First-principles data

r²SCAN gives Cr2 K3 Na1 O8 (space group P-3m1) (-1% uniaxial strain parallel to [0001]) a theoretical band gap of 3.11 eV. LDA predicts that I4 Mn1 Pb1 (space group R-3m) ((0001) biaxial strain, ε = +0.5%) has a theoretical band gap of 1.37 eV. HSE06@PBE predicts that Au2 Br1 Cl1 (space group I4₁md) has a theoretical band gap of 2.19 eV. TPSS gives Mo1 Nb2 O8 W1 (space group Cmm2) a theoretical band gap of 0.00 eV. optB88-vdW gives As1 Sc1 Se2 Te1 (space group R3m) a theoretical band gap of 0.38 eV. PBE0@PBE predicts that wurtzite lithium fluoride ((11-20) biaxial strain, ε = -1%) has a theoretical band gap of 10.67 eV. In the lab, unstrained LiF (Fm-3m) shows a band gap of 14.0 eV. r²SCAN gives SmYO2F2 (space group R3m) a theoretical band gap of 0.00 eV. HSE gives an atomically thin sheet of chromium disulfide a theoretical band gap of 0.00 eV.